Calculated properties

- cubic Cu3Si (111) in Pm-3m, No. 221, t_film = 8.3 Å: LDA (remark: doubtful: it includes the strain energy of another functional's geometry) E_surf 1.46 J/m2
- CoNi2Al2, film, in (10-11) orientation,, ca. 9 Å thick, in the ordered crystal's own setting, outermost Al sites occupied by In: HSE12s density of states within about 0.2 eV of the Fermi energy 0.297 states/eV per atom
- CuSn2 in Pnma: SG4 density of states within about 0.4 eV of the Fermi energy 0.402 states/eV per atom
- tetragonal PdGa4Al in I4/mcm, No. 140: HSE12 (remark: doubtful) density of states within about 0.4 eV of the Fermi energy 0.196 states/eV per atom
- trigonal Ta4Nb5 (10-10) in P-3m1, No. 164, t_film = 16.1 Å: r²SCAN density of states within about 0.2 eV of the Fermi energy 1.314 states/eV per atom
- rhombohedral SrCaNCl (11-20) in R3m, No. 160, t_film = 11.2 Å: HISS computed minimum direct band gap 2.138 eV
- monoclinic Hg4SeS3 in Cm, No. 8: Stillinger-Weber (force field) Debye temperature from elastic constants 192.3 K
- cubic V3Se in Pm-3n, No. 223: AM05 atomic volume 12.6 Å³ per atom
- orthorhombic ZnTaF6 in Immm, No. 71: r²SCAN unit cell dimension a 5.651 angstrom, unit-cell parameter b 5.653 angstrom, lattice parameter c 7.991 angstrom, density 4.688 g/cm3, average nearest-neighbor distance 1.987 angstrom, mean Ta–neighbor distance (6 nearest neighbors) 1.983 angstrom
- cubic YScIrZn (110) in F-43m, No. 216, t_film = 9.5 Å: r²SCAN+SOC computed band gap 0.00 eV
- tetragonal Ti8TaWCo6 in I4/mmm, No. 139: MACE-MPA-0 (machine-learned potential) bulk modulus B 164 GPa
- Ba3SrNb2O9 in P-3m1, As substituting for O (6-fold site), 1 in 18: r²SCAN (remark: doubtful) total spin magnetic moment of the cell 0.125 μB, largest atomic spin magnetic moment 0.057 μB
- tetragonal Ag2CuAl (110) in P4mm, No. 99, t_film = 6.4 Å: HSE06 (remark: doubtful: it includes the strain energy of another functional's geometry) E_surf 1.05 J/m2
- tetragonal Sc2SbTe in P4/mmm, No. 123: PBEsol C13 18.80 GPa, C33 181.3 GPa, C44 24.89 GPa, polycrystalline Poisson's ratio ν (Hill average) 0.267, speed of sound (longitudinal, polycrystalline) 4.658 km s⁻¹, transverse sound velocity vt of the polycrystalline aggregate 2.628 km s⁻¹
- rhombohedral Co2Pd2Ni3 (11-20) in R3m, No. 160, t_film = 6.4 Å: r²SCAN density of states within about 0.2 eV of the Fermi energy 0.822 states/eV per atom, spin polarisation of the electronic states near the Fermi level -62.92 %, largest atomic spin magnetic moment 2.192 μB
- LaZn2As2, film, in (10-11) orientation,, ca. 10 Å thick, in the ordered crystal's own setting, outermost Zn sites occupied by Ga: r²SCAN density of states within about 0.2 eV of the Fermi energy 0.258 states/eV per atom